Simulation summary

Calculations on the gas-phase reaction TeMe(OtBu) → TeMe + OtBu with a collision-limit estimate on ωB97M-V//PBE0-D3(BJ) (remark: not checked against measurements; spin-orbit coupling is treated only roughly) yield an upper-limit estimate of log10(k_∞ / s⁻¹) at T = 200 °C of -4.8, an upper-limit estimate of log10(k_∞ / s⁻¹) at T = 300 °C of -0.7 and an upper-limit estimate of log10(k_∞ / s⁻¹) at T = 400 °C of 2.2.